DFT results

[r²SCAN] Fe3CoNi, (11-20) film, about 7 Å thick, with Ru for the outermost Fe: magnetic moment = 2.1 μB per atom
[PET-OMat-S (machine-learned potential)] Ta2CoIrGe2 [Pmc21, #26]: volume = 15 Å³ per atom
[r²SCAN+D3(BJ)] (100) SrRh2SiAs surface [I4mm, #107], 6.2-Å-thick slab: density of states within about 0.2 eV of the Fermi level = 0.475 states/eV per atom
[r²SCAN] (10-10) Zr2VFe3 surface [P63/mmc, #194], 8.7-Å-thick slab (remark: doubtful): density of states within about 0.2 eV of the Fermi level = 1.032 states/eV per atom, spin polarisation near the Fermi level = -20.68 %, largest spin moment on one atom = 2.757 μB